DFT results

| formula | symmetry | case | method | remark | result |
|---|---|---|---|---|---|
| LiZrPtGa | F-43m | - | PET-MAD-S 1.6 (machine-learned potential) | - | formation energy -0.86 eV/atom |
| Fr2BaSrF6 | Fm-3m, #225 | -1% biaxial strain in the (111) plane | HISS | - | calculated band gap 8.39 eV |
| BaSrCa2O2Te2 | P3m1, #156 | +2.4% biaxial strain in the (0001) plane | CHGNet 0.3.0 (machine-learned potential) | - | volume 30.5 Å³/atom |
| Mn2CoAl | P4mm | - | SCAN | - | density of states within about 0.2 eV of the Fermi level 0.548 states/eV per atom; mean Fermi velocity 3.078 10⁵ m/s; spin polarisation near the Fermi level -10.54 %; largest spin moment on one atom 3.262 μB |
| Hf3TaIn8 | I4/mmm | - | DFT-PBEsol | - | formation energy -0.08 eV/atom |
| Y3PdAg2 | P4/mmm, #123 | at 0.5 GPa | r2SCAN+SOC | - | volume 22.8 Å³/atom |
| Pb3S2I2 | C2/m, #12 | - | DFT (r2SCAN) | - | formation energy -0.78 eV/atom |
| Mg4Si3GeN8 | P1 | -1.2% uniaxial strain along [010] | DFT (r2SCAN) | without LO-TO splitting | highest zone-center phonon 940 cm-1 |
| TiNi4Ga | F-43m, #216 | - | DFT-PBEsol | - | formation energy -0.36 eV/atom |
| Sr2Ca2Mg2Sb3As | Cm | - | MACE-MPA-0 (machine-learned potential) | - | volume 30.6 Å³/atom |
| Li2LaBiTe4 | P2/m | - | PET-MAD-S 1.6 (machine-learned potential) | without LO-TO splitting | highest zone-center phonon 191 cm-1 |
| Cd2Be4S3Se3 | P3m1, #156 | - | PET-MAD-S 1.6 (machine-learned potential) | - | bulk modulus 70 GPa |